DFT results

Crystal; Symmetry; System; Theory; Remark; max. atomic spin moment ms [μ_B]
trigonal Cl6PuRb2; P-3m1; (10-10) surface plane, 6.3 Å film; PBEsol+U; -; 3.997
tetragonal BaFe2O6Sr2; I4/mmm; (101) surface plane, 3.8 Å film; HSE06 hybrid DFT; not the ground state; 3.881
SrCuO6I; P312; (11-20) surface, 7.7 Å film; DFT (PBEsol); -; 0.569
orthorhombic AgCrSe3Sn; Cmcm; (010) surface plane, 14.4 Å film; HSE06 hybrid DFT; -; 3.069
CmPd3; Pm-3m; -; HSE06 hybrid DFT; -; 6.828
orthorhombic CdRb2Sn; Cmcm; neutral vacancy on the Sn sublattice (V_Sn), 32-atom cell; HSE06 hybrid DFT; -; 0.000
delafossite CuO2Sc; R-3m; Bi-for-Cu substitution (Bi_Cu), 1 in 7; HSE06 hybrid DFT; doubtful: differences from other cells or methods may come from unequal k-meshes, smearings or other settings; 0.248
rhombohedral HgMnO3; R-3; -; BLYP; -; 2.340
tetragonal Ba3O5Si; I4/mcm; Bi-for-Ba substitution (Bi_Ba) (10-fold site), 1 in 12; HSE06 hybrid DFT; doubtful: differences from other cells or methods may come from unequal k-meshes, smearings or other settings; 0.146
wolframite-type MoO4Zn; -; Br-for-O substitution (Br_O) (2-fold site), 1 in 16; DFT (PBEsol); doubtful: two programs disagree under PBEsol; 0.430
orthorhombic NiO3Y perovskite; -; (100) surface plane, 8.2 Å film; HSE06 hybrid DFT; -; 1.013
monoclinic As2BaMnO8; C2/m; (100) surface plane, 4.0 Å film; DFT (PBEsol); not the ground state; 0.951